Calculated properties

## alpha-quartz SiO2, B–N defect pair (BSi–NO), charge +1, spin 1/2, about C1 symmetry, nucleus: O with 1 B at 1.33 Å and 1 Si at 1.64 Å, 2.44 Å from the atom with the most spin
hybrid DFT (HSE06) results
site-projected net spin of p character (PAW sphere): 0.019 electrons

## baddeleyite-type HfO2, interstitial B atom (B_i), charge +2, spin 1/2, about C1 symmetry, nucleus: O with 4 Hf at 2.08 to 2.27 Å, 2.43 Å from the atom with the most spin
hybrid DFT (HSE06) results
remark: this charge is never the stable one
site-projected net spin of p character (PAW sphere): 0.032 electrons